AM05 run on AuNiSn, thin (001)-oriented layer, ~12 Å thick finished: N(E) within ~0.2 eV of E_F = 0.695 states/eV per atom
PBEsol run on (11-20) HfTa surface (R-3m), 10.6 Å thin film finished: N(E) within ~0.2 eV of E_F = 1.398 states/eV per atom
PBEsol run on PdNi3 (Pmmm), (110) surface, 6.2 Å film finished: N(E) within ~0.2 eV of E_F = 1.817 states/eV per atom, degree of spin polarisation around E_F = -82.88 %, maximum local spin moment = 0.785 Bohr magnetons
revPBE run on (100) ordered PtGe0.5Si0.5 surface (Pmn2_1), 7.2 Å thin film finished: N(E) within ~0.2 eV of E_F = 0.388 states/eV per atom
vdW-DF run on La2Ni2In (P4/mbm) finished: N(E) within ~0.2 eV of E_F = 0.701 states/eV per atom
PBE run on (001) Ta2B surface (Pbcn), 8.4 Å thin film finished: N(E) within ~0.2 eV of E_F = 0.687 states/eV per atom
PBEsol run on AlCu, thin (11-20)-oriented layer, ~8 Å slab cut parallel to the {110} planes of the cubic parent structure (remark: doubtful) finished: N(E) within ~0.2 eV of E_F = 0.486 states/eV per atom
BLYP run on (11-20) TaVC2 surface (R-3m), 6.2 Å thin film finished: N(E) within ~0.2 eV of E_F = 0.584 states/eV per atom
PBE+D3 run on ordered Mg0.75Cd0.25, thin (111)-oriented layer, ~8 Å thick (remark: doubtful) finished: N(E) within ~0.2 eV of E_F = 0.534 states/eV per atom
r²SCAN run on (010) AuCuSn2 surface (Imm2), 10.7 Å thin film finished: N(E) within ~0.2 eV of E_F = 0.494 states/eV per atom
PBEsol run on (0001) Pt2Ga3 surface (P-3m1), 15.8 Å thin film (remark: doubtful) finished: N(E) within ~0.2 eV of E_F = 0.220 states/eV per atom
PBEsol run on (11-20) CuAl3 surface (R-3m), 8.5 Å thin film finished: N(E) within ~0.2 eV of E_F = 0.324 states/eV per atom
PBE+D3(BJ) run on Cu2Al5 (P-1) finished: N(E) within ~0.2 eV of E_F = 0.323 states/eV per atom
r²SCAN run on (11-20) HgGeSb2 surface (R3m), 9.0 Å thin film (remark: doubtful) finished: N(E) within ~0.2 eV of E_F = 0.155 states/eV per atom
rev-vdW-DF2 run on AlSb (R-3m), two-dimensional (2D) nanosheet, layer count 2 finished: N(E) within ~0.2 eV of E_F = 0.505 states/eV per atom
LDA run on (010) ordered PdSi0.5Ge0.5 surface (Pmc2_1), 18.5 Å thin film finished: N(E) within ~0.2 eV of E_F = 0.362 states/eV per atom
r²SCAN run on C49 TiSi2 (Cmcm), (001) surface, 7.1 Å film finished: N(E) within ~0.2 eV of E_F = 0.419 states/eV per atom
optB88-vdW run on Si, (001) film, about 10 Å thick, with Pb for the outermost Si (remark: doubtful) finished: N(E) within ~0.2 eV of E_F = 0.336 states/eV per atom
PBEsol run on TiSi, (010) film, about 8 Å thick, with Zr for the outermost Ti finished: N(E) within ~0.2 eV of E_F = 0.739 states/eV per atom
PBE run on (10-10) LiMg2 surface (P-3m1), 5.5 Å thin film finished: N(E) within ~0.2 eV of E_F = 0.557 states/eV per atom
PBE+D3(BJ) run on MoTe2 (P2_1/m), two-dimensional (2D) nanosheet, layer count 2 finished: N(E) within ~0.2 eV of E_F = 0.310 states/eV per atom
LDA run on (111) fcc Cu surface, 4.1 Å thin film finished: N(E) within ~0.2 eV of E_F = 0.351 states/eV per atom
revPBE run on CsCl-type LiAg (Pm-3m) finished: N(E) within ~0.2 eV of E_F = 0.292 states/eV per atom, Fermi-surface average of v_F = 9.212 10⁵ m/s
PBEsol+D3 run on ordered GaSb0.5As0.5 (P4mm) (remark: doubtful) finished: N(E) within ~0.2 eV of E_F = 0.235 states/eV per atom, Fermi-surface average of v_F = 5.364 10⁵ m/s